* alpha-Al2O3, germanium–chlorine defect pair (GeAl–ClO), charge +1, spin 1/2, about C1 symmetry, nucleus: Al with 5 O at 1.77 to 2.02 Å and 1 Cl at 2.12 Å, 4.07 Å from the atom with the most spin: PBEsol on HSE06 geometries (remark: this charge is never the stable one; the isotropic part lacks core polarization) a_iso(²⁷Al) 6.23 MHz, ²⁷Al anisotropic hyperfine constant b (A∥ = a + 2b) 0.56 MHz
* AlN, vacancy–gallium defect pair (VN–GaAl), charge -2, spin 1/2, about Cs symmetry, nucleus: Al with 3 N at 1.99 to 2.01 Å, with the most spin: PBEsol on HSE06 geometries (remark: the isotropic part lacks core polarization) a_iso(²⁷Al) 39.0 MHz, ²⁷Al anisotropic hyperfine constant b (A∥ = a + 2b) 12.3 MHz
* HfZrO4 in Pc, Al on Hf's site next to N on O's site, polar orthorhombic phase, Hf and Zr in alternate (001) planes, charge -1, spin 1/2, on the O site with 2 Hf and 1 Zr at a mean 2.11 Å, about C1 symmetry, nucleus: Al with 5 O at 1.91 to 2.06 Å and 1 N at 1.97 Å, part of the defect, 1.97 Å from the atom with the most spin: r²SCAN on HSE06 geometries (remark: this charge is never the stable one; the isotropic part lacks core polarization) a_iso(²⁷Al) -37.8 MHz, ²⁷Al anisotropic hyperfine constant b (A∥ = a + 2b) 0.78 MHz
* cubic diamond (C), aluminum–aluminum defect pair (AlC–AlC), charge +1, spin 1/2, about Cs symmetry, nucleus: Al with 9 C at 1.78 to 2.13 Å and 1 Al at 2.19 Å, part of the defect, 3.56 Å from the atom with the most spin: DD-PBE0 on HSE06 geometries (remark: the isotropic part lacks core polarization) a_iso(²⁷Al) -6.15 MHz, ²⁷Al anisotropic hyperfine constant b (A∥ = a + 2b) 1.65 MHz